DFT results

[DFT-PBE] zincblende gallium phosphide [#216]: crystallographic density D_x = 4.004 g/cm³, nearest-neighbor distance averaged over all atoms = 2.385 Å, length of lattice vector a = 5.507 Å, ⟨d⟩ from the Ga site to its 4 NNs = 2.385 Å; vs experimental value: density = 4.13 g/cm³ (zincblende, 300 K), a = 5.451 Å (zincblende, 298 K)
[DFT (r2SCAN)] Cu3SbS4 [I-43m]: crystallographic density D_x = 5.096 g/cm³, nearest-neighbor distance averaged over all atoms = 2.477 Å, length of lattice vector a = 6.597 Å, ⟨d⟩ from the Cu site to its 4 NNs = 2.726 Å; vs experimental value: Cu3SbS4 (famatinite, I-42m): density = 4.687 g/cm³ (298 K, mineral, pycnometric)
[DFT-PBE] In3AlP2Sb2 [#38]: crystallographic density D_x = 4.751 g/cm³, nearest-neighbor distance averaged over all atoms = 2.595 Å, length of lattice vector a = 4.390 Å, b-axis lattice constant = 8.687 Å, lattice parameter c = 12.41 Å, ⟨d⟩ from the In site to its 4 NNs = 2.715 Å
[DFT-PBE] Sr2ZrSnO6 [#87]: crystallographic density D_x = 5.734 g/cm³, nearest-neighbor distance averaged over all atoms = 2.192 Å, length of lattice vector a = 5.784 Å, lattice parameter c = 8.330 Å, ⟨d⟩ from the Zr site to its 6 NNs = 2.095 Å
[rev-vdW-DF2] MgGeO2 [#8]: crystallographic density D_x = 4.406 g/cm³, nearest-neighbor distance averaged over all atoms = 1.960 Å, length of lattice vector a = 4.515 Å, b-axis lattice constant = 4.346 Å, lattice parameter c = 9.941 Å, angle β between the conventional lattice vectors a and c = 94.90 degrees
[DFT-PBE] B1 aluminum arsenide: crystallographic density D_x = 4.537 g/cm³, nearest-neighbor distance averaged over all atoms = 2.652 Å, length of lattice vector a = 5.304 Å, ⟨d⟩ from the As site to its 12 NNs = 3.201 Å; vs experimental value: AlAs (cubic, F-43m): density = 3.76 g/cm³ (300 K)
[DFT-PBEsol] NbZr2MoB8 [#47]: crystallographic density D_x = 6.719 g/cm³, nearest-neighbor distance averaged over all atoms = 2.017 Å, length of lattice vector a = 3.116 Å, b-axis lattice constant = 5.391 Å, lattice parameter c = 6.737 Å, ⟨d⟩ from the Nb site to its 12 NNs = 2.423 Å
[DFT-PBE] Li2AlBZrO6 [#160] (remark: doubtful): crystallographic density D_x = 2.797 g/cm³, length of lattice vector a = 5.488 Å, lattice parameter c = 16.31 Å, average distance from the Li site to its first coordination shell = 2.740 Å
[rev-vdW-DF2] SnTaTe4 [P-6m2]: crystallographic density D_x = 7.675 g/cm³, nearest-neighbor distance averaged over all atoms = 2.949 Å, length of lattice vector a = 3.695 Å, lattice parameter c = 14.82 Å, ⟨d⟩ from the Ta site to its 6 NNs = 2.811 Å
[DFT-PBEsol] NaCl-type lanthanum monosulfide: crystallographic density D_x = 5.799 g/cm³, nearest-neighbor distance averaged over all atoms = 2.903 Å, length of lattice vector a = 5.807 Å, ⟨d⟩ from the S site to its 6 NNs = 2.903 Å; vs experimental value: density = 5660 kg/m³, a = 5.854 Å (cubic)
[DFT-PBEsol] GaAl3O6 [R-3], R-3 order with 50% unlike pairs: crystallographic density D_x = 4.625 g/cm³, nearest-neighbor distance averaged over all atoms = 1.870 Å, length of lattice vector a = 4.833 Å, lattice parameter c = 26.27 Å
[DFT-PBEsol] Li6ZnCl8 [Fm-3m]: crystallographic density D_x = 2.464 g/cm³, nearest-neighbor distance averaged over all atoms = 2.499 Å, length of lattice vector a = 10.17 Å, ⟨d⟩ from the Zn site to its 6 NNs = 2.447 Å
[DFT-PBE] Ta2Nb2WC5 [#44]: crystallographic density D_x = 11.86 g/cm³, nearest-neighbor distance averaged over all atoms = 2.218 Å, length of lattice vector a = 3.153 Å, b-axis lattice constant = 4.454 Å, lattice parameter c = 15.79 Å, ⟨d⟩ from the W site to its 6 NNs = 2.217 Å
[DFT-PBE] Te2SO9 [Cmmm]: crystallographic density D_x = 4.397 g/cm³, nearest-neighbor distance averaged over all atoms = 1.799 Å, length of lattice vector a = 7.134 Å, b-axis lattice constant = 12.02 Å, lattice parameter c = 3.799 Å, ⟨d⟩ from the Te site to its 6 NNs = 1.947 Å
[DFT-PBEsol] Ba2TiNbTe6 [#164]: crystallographic density D_x = 6.370 g/cm³, nearest-neighbor distance averaged over all atoms = 2.958 Å, length of lattice vector a = 7.585 Å, lattice parameter c = 6.179 Å, ⟨d⟩ from the Te site to its 2 NNs = 2.779 Å
[DFT (r2SCAN)] NbMoC2 [#123]: crystallographic density D_x = 8.175 g/cm³, nearest-neighbor distance averaged over all atoms = 2.211 Å, length of lattice vector a = 3.127 Å, lattice parameter c = 4.423 Å, ⟨d⟩ from the Nb site to its 6 NNs = 2.211 Å
[DFT (LDA)] KLaSn2O6 [#123]: crystallographic density D_x = 6.506 g/cm³, nearest-neighbor distance averaged over all atoms = 2.166 Å, length of lattice vector a = 4.011 Å, lattice parameter c = 8.111 Å, ⟨d⟩ from the Sn site to its 6 NNs = 2.029 Å
[DFT (r2SCAN)] Nb2Se5 [#55]: crystallographic density D_x = 4.550 g/cm³, nearest-neighbor distance averaged over all atoms = 2.423 Å, length of lattice vector a = 6.327 Å, b-axis lattice constant = 16.30 Å, lattice parameter c = 4.110 Å, average distance from the Se site to its first coordination shell = 2.453 Å
[DFT-PBEsol] ScAlN2 [#156]: crystallographic density D_x = 3.383 g/cm³, nearest-neighbor distance averaged over all atoms = 1.940 Å, length of lattice vector a = 3.327 Å, lattice parameter c = 5.118 Å, ⟨d⟩ from the Al site to its 4 NNs = 1.955 Å
[DFT-PBEsol] strontium titanate [#160]: crystallographic density D_x = 5.153 g/cm³, nearest-neighbor distance averaged over all atoms = 2.063 Å, length of lattice vector a = 5.507 Å, lattice parameter c = 6.753 Å, ⟨d⟩ from the Sr site to its 12 NNs = 2.755 Å; vs experimental value: SrTiO3 (Pm-3m): density = 5110 kg/m³ (298 K)
[rev-vdW-DF2] ZrSi3C2Ge2 [#156]: crystallographic density D_x = 4.600 g/cm³, nearest-neighbor distance averaged over all atoms = 2.088 Å, length of lattice vector a = 3.167 Å, lattice parameter c = 14.33 Å, average distance from the Zr site to its first coordination shell = 2.403 Å
[DFT-PBEsol] PbSeO4 [C2/c]: crystallographic density D_x = 6.223 g/cm³, nearest-neighbor distance averaged over all atoms = 1.824 Å, length of lattice vector a = 8.162 Å, b-axis lattice constant = 5.181 Å, lattice parameter c = 9.065 Å, angle β between the conventional lattice vectors a and c = 102.9 degrees; vs experimental value: PbSeO4 (P21/c): density = 6.37 g/cm³ (293 K)
[DFT-PBE] platinum dialuminide [#123]: crystallographic density D_x = 7.734 g/cm³, nearest-neighbor distance averaged over all atoms = 2.590 Å, length of lattice vector a = 4.211 Å, lattice parameter c = 3.016 Å, ⟨d⟩ from the Pt site to its 10 NNs = 2.675 Å; vs experimental value: PtAl2 (Fm-3m): density = 7.963 g/cm³ (X-ray)
[DFT-PBE] hafnium silicate [#26]: crystallographic density D_x = 4.288 g/cm³, nearest-neighbor distance averaged over all atoms = 1.765 Å, length of lattice vector a = 5.990 Å, b-axis lattice constant = 8.327 Å, lattice parameter c = 4.201 Å, ⟨d⟩ from the Hf site to its 4 NNs = 2.031 Å; vs experimental value: HfSiO4 (hafnon, zircon type, I41/amd): density = 7 g/cm³
[DFT-PBE] B2 CoTi: crystallographic density D_x = 6.706 g/cm³, nearest-neighbor distance averaged over all atoms = 2.580 Å, length of lattice vector a = 2.979 Å, ⟨d⟩ from the Ti site to its 8 NNs = 2.580 Å; vs experimental value: a = 2.988 Å (cubic)
[DFT-PBEsol] La2CdSiO6 [#123]: crystallographic density D_x = 6.826 g/cm³, nearest-neighbor distance averaged over all atoms = 2.048 Å, length of lattice vector a = 4.020 Å, lattice parameter c = 7.743 Å, ⟨d⟩ from the Cd site to its 4 NNs = 2.010 Å
[DFT-PBE] BaSc2NbO6 [R32]: crystallographic density D_x = 5.037 g/cm³, nearest-neighbor distance averaged over all atoms = 2.030 Å, length of lattice vector a = 5.757 Å, lattice parameter c = 14.34 Å, ⟨d⟩ from the Ba site to its 3 NNs = 2.523 Å
[DFT (LDA)] Sn2ZrTiO6 [#99]: crystallographic density D_x = 6.061 g/cm³, nearest-neighbor distance averaged over all atoms = 2.017 Å, length of lattice vector a = 3.905 Å, lattice parameter c = 8.490 Å, ⟨d⟩ from the Sn site to its 4 NNs = 2.376 Å
[DFT-PBE] Zr3PtS8 [#166]: crystallographic density D_x = 4.411 g/cm³, nearest-neighbor distance averaged over all atoms = 2.498 Å, length of lattice vector a = 7.409 Å, lattice parameter c = 17.23 Å, ⟨d⟩ from the Zr site to its 6 NNs = 2.577 Å
[DFT-PBE] PbHg6S7 [#160]: crystallographic density D_x = 6.877 g/cm³, nearest-neighbor distance averaged over all atoms = 2.611 Å, length of lattice vector a = 4.265 Å, lattice parameter c = 75.18 Å, ⟨d⟩ from the Hg site to its 4 NNs = 2.604 Å
[DFT-PBEsol] HfZrTiN3 [C2/c]: crystallographic density D_x = 9.116 g/cm³, nearest-neighbor distance averaged over all atoms = 2.178 Å, length of lattice vector a = 5.431 Å, b-axis lattice constant = 9.421 Å, lattice parameter c = 5.435 Å, angle β between the conventional lattice vectors a and c = 109.6 degrees
[DFT-PBE] Li16Sb2N8O [R-3]: crystallographic density D_x = 3.002 g/cm³, nearest-neighbor distance averaged over all atoms = 2.019 Å, length of lattice vector a = 6.010 Å, lattice parameter c = 25.60 Å, ⟨d⟩ from the Sb site to its 4 NNs = 2.032 Å